Ag2CmO4 (#15) by r2SCAN shifted to the HSE06 gap → calculated absorption edge offset above Eg 0.39 eV, direct absorption onset at α = 10 μm⁻¹ 1.86 eV, coefficient of direct absorption for 589 nm light 17 per μm, limiting efficiency of a 0.5-micrometre-thick solar cell based on the direct absorption spectrum 22.7 %
C12H11IO (#2) by r2SCAN+rVV10 → calculated band-gap energy 3.74 eV
Mg4RhSn2 (Cmmm) by r2SCAN meta-GGA → B0 66 GPa
VWPd6 (#187) by r2SCAN meta-GGA → ΔEf -0.14 eV per atom
Ca4MgB3N6 (#229) by r2SCAN meta-GGA → abs. cross section per particle volume (small sphere in water, 400–700 nm) 2.6 μm²/μm³, abs. cross section per particle volume (small sphere in water, 700–1350 nm) 19 μm²/μm³
NaAlNb(PO4)3 (#161) by r2SCAN + SOC → valence-band spin splitting 0.00 meV, spin splitting of the conduction band 0.00 meV
Sr2CaBi2 (Ibam) by r2SCAN+rVV10 shifted to the HSE06 gap → n∞ 3.05, electronic dielectric constant 9.27, RI at 589 nm 3.82, birefringence Δn at long wavelengths 0.132, birefringence (λ = 589 nm) 0.827, direct absorption onset at α = 1 μm⁻¹ 1.39 eV
LaIr2B2N (#139) by r2SCAN meta-GGA → La 5d electron count per atom (filled states) 1.7, mean energy of the filled lanthanum 5d states measured from the Fermi level -3.59 eV, La 4f electron count per atom (filled states) 0.2, mean energy of the filled lanthanum 4f states measured from the Fermi level -2.59 eV, Ir 5d electron count per atom (filled states) 7.9, mean energy of the filled iridium 5d states measured from the Fermi level -3.26 eV
Pd12Au6In (#148) by r2SCAN meta-GGA → unscreened plasma frequency 3.45 eV, rms electron group velocity at EF 2.80 ×10⁵ m/s, ρ0λ product 16.4 ×10⁻¹⁶ Ω m², lowest Drude plasma frequency 2.99 eV, maximum plasma frequency 4.21 eV, electrical resistivity times electron mean free path (ρ·λ) for transport along the best axis 11.3 ×10⁻¹⁶ Ω m²
YZr2Cu (#99) by r2SCAN meta-GGA → density of states at the Fermi level 0.97 per eV per atom
Pd2Pt2Zn (#71) by r2SCAN meta-GGA → color coordinate L* 85, colour parameter a* 1, b* (CIELAB color) 5, colour coordinate C* (CIELAB) 5
LuTe3 (#63) by r2SCAN+rVV10 → unscreened plasma frequency 6.11 eV, rms electron group velocity at EF 14.9 ×10⁵ m/s, ρ0λ product 20.2 ×10⁻¹⁶ Ω m², lowest Drude plasma frequency 0.59 eV, maximum plasma frequency 7.67 eV, electrical resistivity times electron mean free path (ρ·λ) for transport along the best axis 13.0 ×10⁻¹⁶ Ω m²
Ba2Pt3SnO12 (Cm) by r2SCAN meta-GGA → nearest-neighbour Pt–O distance 1.93 Å, nearest-neighbour Sn–O distance 2.04 Å, nearest-neighbour Ba–O distance 2.70 Å
ZrAl2Si (#139) by r2SCAN meta-GGA → mean Bader basin volume V_Bader of Zr 15.0 Å^3, mean Bader basin volume V_Bader of Al 15.2 Å^3, mean Bader basin volume V_Bader of Si 21.1 Å^3
TiPd8In2 (#12) by r2SCAN meta-GGA → free-carrier plasma energy without interband screening 3.35 eV, smallest eigenvalue of the unscreened plasma frequency tensor 3.11 eV, localised surface plasmon Q factor (−ε1/ε2) for 633 nm light 0.37, percentage of solar radiation absorbed by an opaque slab 35 %, luminous transmittance of a 10 nm thick film 16 %, width of the hyperbolic region 0.00 eV
C15H14Br2O4 (#2) by r2SCAN+rVV10 shifted to the HSE06 gap → direct absorption onset at α = 1 μm⁻¹ 3.43 eV, calculated absorption edge offset above Eg 0.04 eV, direct absorption onset at α = 10 μm⁻¹ 3.43 eV, coefficient of direct absorption for 589 nm light 0.00 per μm, limiting efficiency of a 0.5-micrometre-thick solar cell based on the direct absorption spectrum 1.5 %